DFT results

When Y2MgGe2 (310) (P4/mbm) is calculated with DFT-r2SCAN, the E_surf is 1.28 J m-2.
When Hf2Ni6Pt (13-1) (C2/m) (no spin) is calculated with DFT-r2SCAN, the E_surf is 2.26 J m-2.
We ran DFT-r2SCAN on La2ZnO4 (111) (P4_2/ncm) and found that its E_surf is 0.94 J m-2.
When Ag3In2 (11-21) (P-3m1) is calculated with DFT-r2SCAN (remark: perhaps lowered by a distortion), the E_surf is 0.47 J m-2.
When the (-111) surface of NiAsO3 (P1) is calculated with DFT-r2SCAN (remark: may be polar), the E_surf is 0.76 J m-2.
We ran DFT-r2SCAN on the (11-1) surface of NiFe8Ga7Te8O48 (C2) and found that its E_surf is 1.03 J m-2.
We ran RPBE on the (0001) surface of AgSn4Se8 (R-3m) and found that its E_surf is 0.07 J m-2.
When Hf2ZrSi2 (201) (P4/mbm) is calculated with DFT-r2SCAN, the E_surf is 2.04 J m-2.
When La3Nd2Sn4 (001) (P2_1/c) is calculated with r²SCAN+rVV10 (remark: perhaps lowered by a distortion), the E_surf is 1.03 J m-2.
When YPd2O4 (110) (I4_1/a) is calculated with DFT-r2SCAN, the E_surf is 1.66 J m-2.
We ran DFT-r2SCAN on Na7Sr8Mn8AgH48 (1-10) (Cm) and found that its E_surf is 0.41 J m-2.
We ran DFT-r2SCAN on AuGe2Si21O48 (11-1) (C2) (remark: may be polar) and found that its E_surf is 1.37 J m-2.
When a (21-1) slab of Co2P (dicobalt phosphide) (P-6) is calculated with DFT-r2SCAN, the E_surf is 1.73 J m-2.
When PdIr7N16 (010) (P1) is calculated with DFT-r2SCAN, the E_surf is 1.16 J m-2.
We ran DFT-r2SCAN on the (111) surface of Ti5GaSb2 (I4/mcm) and found that its E_surf is 1.72 J m-2.
When a (11-20) slab of Cu3As (tricopper arsenide) (P6_3/mmc) is calculated with DFT-r2SCAN (remark: perhaps lowered by a distortion), the E_surf is 0.80 J m-2.
We ran DFT-r2SCAN on Sc3TaRu4 (213) (I4/mmm) and found that its E_surf is 2.52 J m-2.
We ran r²SCAN+rVV10 on SrGa2Te2Se2 (131) (Cccm) and found that its E_surf is 0.40 J m-2.
When the (112) surface of Ag3AsS4 (I-42m) is calculated with DFT-r2SCAN, the E_surf is 0.33 J m-2.
When CuMgInTe3 (310) (C222_1) is calculated with r²SCAN+rVV10, the E_surf is 0.47 J m-2.
We ran r²SCAN+rVV10 on Sc5Si3 (10-12) (P6_3/mcm) and found that its E_surf is 1.58 J m-2.
We ran DFT-r2SCAN on In8W(PF6)7F6 (11-1) (P-1) and found that its E_surf is 0.09 J m-2.
When TbCu3Te3 (102) (Pnnm) is calculated with DFT-r2SCAN, the E_surf is 0.41 J m-2.
We ran DFT-r2SCAN on a (111) slab of Bi(N3)3 (bismuth triazide) (P-1) and found that its E_surf is 0.19 J m-2.